Computed values

We ran transition-state theory on optB88-vdW//r²SCAN+rVV10 on the reaction Mo(CO)6 → Mo(CO)6* (between the inhibitors) at a full inhibitor layer of 2,2,6,6-tetramethyl-3,5-heptanedione (enol) (bound by Hthd → C11H19O2* + ½ H2; 1.3 per nm²) on W (110), bare (1.48 nm² cell, gas at 10 Pa) (remark: not checked against measurements; from a constrained structure, not a true saddle; its electronic state is in doubt; the top may be a constrained point on the way into the layer; with estimated vibrations) and found that its common logarithm of the net per-site reaction rate in s⁻¹ at 150 °C, competition from other reactions ignored is -10.7, its common logarithm of the net per-site reaction rate in s⁻¹ at 250 °C, competition from other reactions ignored is -9.1 and its common logarithm of the net per-site reaction rate in s⁻¹ at 350 °C, competition from other reactions ignored is -8.0.
When the reaction O-H* + MoCl5 → O-MoCl4* + HCl at a full inhibitor layer of (tert-butyl)(dimethylamino)dimethylsilane (bound by SiMe2(tBu)(NMe2) + H* → SiC6H15* + C2H7N; 2.1 per nm²) on amorphous SiO2 with 4.1 OH per nm² (1.45 nm² cell, gas at 10 Pa) is calculated with transition-state theory on r²SCAN+rVV10 (remark: not checked against measurements; one patch of a glass that a learned potential made; the slab has a lower form; with estimated vibrations), the common logarithm of the net per-site reaction rate in s⁻¹ at 250 °C, competition from other reactions ignored is -7.4, the common logarithm of the net per-site reaction rate in s⁻¹ at 400 °C, competition from other reactions ignored is -6.1 and the common logarithm of the net per-site reaction rate in s⁻¹ at 550 °C, competition from other reactions ignored is -5.2.
When the reaction [C2H5O]* + HfCl4 → Cl* + [C2H5O]HfCl3 at a full inhibitor layer of ethanol (bound by EtOH → C2H5O* + ½ H2; 5.7 per nm²) on Ru (0001), bare (1.57 nm² cell, gas at 10 Pa) is calculated with transition-state theory on r²SCAN+rVV10 (remark: not checked against measurements; a lower path may exist; from a constrained structure, not a true saddle; the separated products may be too high; the top may be a constrained point on the way into the layer; with estimated vibrations), the common logarithm of the net per-site reaction rate in s⁻¹ at 150 °C, competition from other reactions ignored is -5.6, the common logarithm of the net per-site reaction rate in s⁻¹ at 250 °C, competition from other reactions ignored is -1.0 and the common logarithm of the net per-site reaction rate in s⁻¹ at 350 °C, competition from other reactions ignored is -0.2.
We ran transition-state theory on r²SCAN+rVV10 on the reaction O-[C4H12NSi]* + MoCl5 → O-MoCl4* + [C4H12NSi]Cl at a full inhibitor layer of bis(dimethylamino)dimethylsilane (bound by SiMe2(NMe2)2 + H* → SiC4H12N* + C2H7N; 1.7 per nm²) on amorphous HfO<sub>2</sub> with 6.7×10¹⁴ OH/cm² (1.19 nm² cell, gas at 10 Pa) (remark: not checked against measurements; an unconfirmed saddle; one patch of a glass that a learned potential made; other bonds change too; with estimated vibrations) and found that its common logarithm of the net per-site reaction rate in s⁻¹ at 250 °C, competition from other reactions ignored is -0.9, its common logarithm of the net per-site reaction rate in s⁻¹ at 400 °C, competition from other reactions ignored is -1.0 and its common logarithm of the net per-site reaction rate in s⁻¹ at 550 °C, competition from other reactions ignored is -1.1.
When the reaction RuCpEt(CO)2 → Ru(C5H5)Et(CO)* + CO (RuCpEt(CO)2 = dicarbonyl(cyclopentadienyl)(ethyl)ruthenium) at a full inhibitor layer of acetylacetone (enol) (bound by Hacac + NH2* → C5H7O2* + NH3; 3.4 per nm²), less one molecule per cell, on amorphous Si3N4 with 4.3 NH2 and 4.3 NH per nm² (1.16 nm² cell, gas at 10 Pa) is calculated with transition-state theory on HSE06-D3(BJ)//r²SCAN+rVV10 (remark: not checked against measurements; a higher saddle may lie on the way; its edge-sharing tetrahedra may be unusually reactive; no saddle was found; one patch of a glass that a learned potential made; the products lie above the transition state; the slab has a lower form; with estimated vibrations), the common logarithm of the net per-site reaction rate in s⁻¹ at 150 °C, competition from other reactions ignored is -28.2, the common logarithm of the net per-site reaction rate in s⁻¹ at 250 °C, competition from other reactions ignored is -23.3 and the common logarithm of the net per-site reaction rate in s⁻¹ at 350 °C, competition from other reactions ignored is -19.9.
When the reaction C2H5* + H2 → C2H6 + H* at a full inhibitor layer of iodoethane (bound by EtI + H* → C2H5* + HI; 4.5 per nm²) on amorphous Al<sub>2</sub>O<sub>3</sub> with 7.2×10¹⁴ OH/cm² (1.11 nm² cell, gas at 10 Pa) is calculated with transition-state theory on HSE06-D3(BJ)//r²SCAN+rVV10 (remark: r2SCAN+rVV10 missed its lab check on layers' densities and losses; one patch of a glass that a learned potential made; the slab has a lower form; with estimated vibrations), the common logarithm of the net per-site reaction rate in s⁻¹ at 150 °C, competition from other reactions ignored is -42.6, the common logarithm of the net per-site reaction rate in s⁻¹ at 250 °C, competition from other reactions ignored is -34.1, the common logarithm of the net per-site reaction rate in s⁻¹ at 350 °C, competition from other reactions ignored is -28.3 and the common logarithm of the net per-site reaction rate in s⁻¹ at 450 °C, competition from other reactions ignored is -24.2.